We ran HSE on MnNH·NH3 in #14 and found that its calculated band gap is 2.75 eV.
We ran r²SCAN on Pb2PoS in #164 and found that its calculated band gap is 0.00 eV.